Task: estimate the r²SCAN result for Fe3GaSi2 (P212121).
Answer: maximum magnetic moment on an individual atom 1.81 Bohr magnetons, volume magnetization μ_0M 0.74 T, modulus of the electron spin polarization P(E_F) 59 % and lowest energy among non-FM spin configurations, referenced to FM 36 meV per magnetic atom

Task: estimate the a fit to the RPA's screening (on r²SCAN's bands) result for wolframite-type scandium tantalate.
Answer: screening wavenumber 1.45 Å⁻¹

Q: What does r²SCAN give for Hf3C2 (Fddd)?
A: The volume per atom is 14.9 Å³/atom.

Task: estimate the r²SCANh result for Cu8In7GaSe8S8 (C2).
Answer: density ρ 5.25 g/cm^3 and energy relative to the most stable decomposition products 11 meV/atom

Q: What does r²SCAN+rVV10 give for ordered Mg0.75Hg0.25Te (P-43m)?
A: The K_0 is 40 GPa.

Q: What does r²SCAN give for the In3Se4 (0001) surface (R-3m)?
A: The surface energy γ is 0.04 J m⁻².

Q: What does HSE06+D3 give for ordered MoSe0.5S1.5 (P3m1)?
A: The net spin moment is 0.00 μB/atom.

Task: estimate the LDA result for the Sc3HfSi8 (001) surface (Pmm2).
Answer: surface energy γ 1.76 J m⁻²

Q: What does r²SCAN+rVV10 give for double hexagonal close-packed lanthanum?
A: The density ρ is 6.40 g/cm^3, the energy relative to the most stable decomposition products is 0 meV/atom and the E_coh per atom is 4.23 eV per atom.
In experiments on La (P63/mmc), the density is 6.17 g/cm³ (α, 300 K) and the cohesive energy is 4.47 eV per atom (hexagonal).

Task: estimate the r²SCAN+rVV10 result for the PbZrO4 (100) surface (Cmmm).
Answer: ionization potential 7.58 eV

Q: What does r²SCAN give for the ScHf5N6 (10-14) surface (R-3m) (slab: large)?
A: The F adsorption energy (r2SCAN) is -3.086 eV.

Q: What does r²SCAN give for the MgIrIn4 (110) surface (I4/mcm) (remark: on the first side of (110), C next to Ir and Mg, H to Ir)?
A: The E_ads(dissociated CH4, adjacent fragments, r2SCAN) is 0.27 eV.

Task: estimate the r²SCAN result for SrRh2Ga3 (P6/mmm).
Answer: volume per atom 18.2 Å³/atom

Q: What does G₀W₀@r²SCAN give for Tl2ZrTe3 (P21/m)?
A: The computed G₀W₀ gap is 0.47 eV.

Q: What does a hydrogen-like model (on r²SCAN's band mass) give for interstitial Li in ilmenite-type zinc metagermanate (R-3) (remark: a hydrogen-like estimate)?
A: The defect donor level below the conduction band edge is 0.02 eV and the deepest defect transition level, from the nearer of the VBM and CBM is 0.02 eV.

Task: estimate the r²SCANh result for SrTa2O6 (strontium metatantalate) (Pnma).
Answer: computed minimum direct band gap 4.68 eV, computed SOC-corrected band gap 4.65 eV, density ρ 7.68 g/cm^3 and energy relative to the most stable decomposition products -30 meV/atom
Measurements on it find a band gap of 4.4 eV (orthorhombic).